Calculated properties

the 2D heterostructure MoTeS/MoₓW₁₋ₓTe₂ (x = 0.25) was studied in r²SCAN+rVV10 with HSE06 band edges (remark: unreliable, as it has next to no gap), where its CBO (top layer − the bottom layer) equals -0.985 eV.
the Im3̄m Ta(100)/R3̄ Y₆WO₁₂(011̄2) interface was studied in r²SCAN+rVV10, where its closest atomic contact across the interface equals 1.92 Å and its interface dipole potential step ΔV equals 0.917 eV.
monolayer MoS2 on Cr(110) was studied in r²SCAN+rVV10 (remark: the sheet didn't stay whole), where its ideal work of separation (unrelaxed) equals 2.05 J m-2, its height of the monolayer above the substrate surface equals 2.09 Å, its work function Φ of the contact equals 5.12 eV and its vacuum level (VL) shift due to the added sheet equals -0.184 eV.
Within HSE06 + spin-orbit coupling, Zn0.5Cd0.5Se/Zn0.25Cd0.125Mg0.625Se on InP(001) is found to have a CBO (second layer − the first layer) of 0.592 eV, a VBO (first layer − the second layer) of 0.474 eV, a calculated E_g(first layer) of 1.75 eV and a calculated E_g(second layer) of 2.82 eV.
Within r²SCAN with HSE06 band edges, Ru2Si on BAs(001) (remark: this method failed a lab check: a barrier's change between two contacts on one III–V crystal; this method failed a lab check: a barrier's change between two nitrides or other such compounds on Si or Ge) is found to have an electron injection barrier of 1.41 eV and a hole injection barrier of 0.353 eV.
Pnma Co2Si(100) on F-43m BeS(110) was studied in r²SCAN+rVV10, where its closest atomic contact across the interface equals 2.09 Å and its interface dipole potential step ΔV equals -0.902 eV.
a Fm3̄m Cu(110)/F4̄3m ScNiSb(110) stack was studied in r²SCAN+rVV10 with HSE06 band edges (remark: this method failed a lab check: a barrier's change between two metals on one substrate), where its electron injection barrier equals 0.341 eV and its hole injection barrier equals 0.0191 eV.
Bi₁₃NaSc₂₆ (I4/mmm) was studied in r²SCAN+rVV10, where its calculated energy gap equals 0.0 eV.
Within r²SCAN+rVV10 with HSE06 band edges, the P6₃mc AlN(112̄0)/Fm3̄m HfO₂(110) heterojunction, coincidence cell 3 is found to have a VBO (film − the substrate) of 1.39 eV and a CBO (film − the substrate) of 1.61 eV.
a P6₃/mmc Ti(0001)/Fm3̄m LiI(100) stack, coincidence cell 2 was studied in r²SCAN+rVV10 with HSE06 band edges (remark: this method failed a lab check: a barrier's change between two metals on one substrate), where its electron injection barrier equals 1.02 eV and its hole injection barrier equals 3.95 eV.
Fm-3m NaCl(100) on Pnma GdScO3(001), fit 2 was studied in r²SCAN+rVV10, where its work of separation (WoS) equals 0.605 J m-2, its closest atomic contact across the interface equals 2.29 Å and its interface dipole potential step ΔV equals -1.02 eV.
Within r²SCAN+rVV10, Fm-3m KI(110) on Ia-3 Sc2O3(110) is found to have a work of separation (WoS) of 0.482 J m-2, a closest atomic contact across the interface of 2.58 Å and an interface dipole potential step ΔV of 0.00338 eV.
the interface of β-Al₀.₂₅In₀.₂₅Ga₁.₅O₃ with β-(AlₓGa₁₋ₓ)₂O₃ (x = 0.125), (010) orientation, at the in-plane lattice constant of β-Ga₂O₃ was studied in a dielectric-dependent hybrid + spin-orbit coupling (remark: this method failed a lab check: barrier for holes), where its VBO (first layer − the second layer) equals -0.00999 eV.
Within r²SCAN+rVV10, the Fm3̄m SrO(100)/I4/mmm Sr₄P₂O(001) interface is found to have a work of separation (WoS) of 0.587 J m-2, a closest atomic contact across the interface of 2.51 Å and an interface dipole potential step ΔV of -1.15 eV.
Within r2SCAN, BeZnGa4SnGeP8 (Pmn21) is found to have a minimal coincident interface area (MCIA) with Si(001) at 2% tolerance of 148 Å² and a misfit strain for the best simple lattice match to Si(001) of 17.9 %.
Within r2SCAN, Al13Ta3O21 (P-3) is found to have a total magnetic moment per atom of 0.0 μ_B/atom.
Within r²SCAN+rVV10 with HSE06 band edges, the Fm3̄m NaCl(100)/P6₃/mmc MoSe₂(0001) heterojunction is found to have a VBO (film − the substrate) of -2.22 eV and a CBO (film − the substrate) of 3.06 eV.
Within HSE06 + spin-orbit coupling, the interface of InₓGa₁₋ₓAs (x = 0.375) with In₀.₄₃₇₅Al₀.₄₃₇₅Ga₀.₁₂₅As, (001) orientation, at the in-plane lattice constant of In₀.₃₇₅Ga₀.₆₂₅As is found to have a CBO (second layer − the first layer) of 0.414 eV, a VBO (first layer − the second layer) of 0.217 eV, a calculated E_g(first layer) of 0.743 eV and a calculated E_g(second layer) of 1.37 eV.
Within r²SCAN+rVV10 with HSE06 band edges, a Pnnm NiSb₂(010)/Fm3̄m Li₃Sb(110) stack (remark: this method failed a lab check: a barrier's change between two metals on one substrate) is found to have an electron injection barrier of 0.809 eV and a hole injection barrier of 0.220 eV.
Within r²SCAN+rVV10 with HSE06 band edges, the Fm3̄m KBr(110)/R3̄m KNdTe₂(101̄4) heterojunction, coincidence cell 2 (remark: 4f levels left out) is found to have a VBO (film − the substrate) of -2.62 eV and a CBO (film − the substrate) of 1.31 eV.
MgNb2O4 (Pnnm) was studied in PBEsol, where its formation energy per atom equals -2.6 eV atom⁻¹.
Mo(110) on a X2 oxyorthosilicate-type Y₂SiO₅(001) substrate was studied in r²SCAN+rVV10 with HSE06 band edges, where its electron injection barrier equals 2.98 eV.
the P4₂/mnm ZnF₂(101)/Pnma LaBO₃(011) heterojunction was studied in r²SCAN+rVV10 with HSE06 band edges, where its VBO (film − the substrate) equals -2.37 eV and its CBO (film − the substrate) equals -2.95 eV.
P42/mnm CrO2(110) on Pm-3m Sc3InN(110), fit 2 was studied in r²SCAN+rVV10, where its work of separation (WoS) equals 5.05 J m-2, its closest atomic contact across the interface equals 1.99 Å and its contact potential equals 3.25 eV.